First-principles data

Ir(CH₂CHCH₂)(ads) → Ir(ads) + CH₂CHCH₂(ads) on Ir(100) / harmonic transition-state theory on r2SCAN+rVV10//rev-vdW-DF2 (remark: the same calculation in rev-vdW-DF2 missed its lab check on barriers; an earlier saddle may be higher) / log10 of the forward rate constant in s⁻¹ (200 °C) 8.2 / log10 of the forward rate constant in s⁻¹ (300 °C) 9.0 / log10 of the forward rate constant in s⁻¹ (400 °C) 9.5 / log10 of the backward rate constant in s⁻¹ (300 °C, per site at unit coverages) 9.2
surface reaction RhO(CH₂CHCH₂)_ads → Rh(CH₂CHCH₂)_ads + O_ads on single-crystal Rh(100) / harmonic transition-state theory on RPBE//rev-vdW-DF2 / log10 of the forward rate constant in s⁻¹ (200 °C) 12.9 / log10 of the forward rate constant in s⁻¹ (300 °C) 13.0 / log10 of the forward rate constant in s⁻¹ (400 °C) 13.1 / log10 of the backward rate constant in s⁻¹ (300 °C, per site at unit coverages) 10.4
the reaction Me-amd* → CH3NC(CH3)NCH2* + H* on Ru(10-15) precovered with 3.0 O per nm², 1.35 nm² cell, Me-amd: N,N'-dimethylacetamidinate / harmonic transition-state theory on r2SCAN+rVV10//rev-vdW-DF2 (remark: the same calculation in rev-vdW-DF2 missed its lab check on clean surfaces' barriers) / log10 of the forward rate constant in s⁻¹ (200 °C) 8.3 / log10 of the forward rate constant in s⁻¹ (300 °C) 9.1 / log10 of the forward rate constant in s⁻¹ (400 °C) 9.7 / log10 of the backward rate constant in s⁻¹ (300 °C, per site at unit coverages) 7.9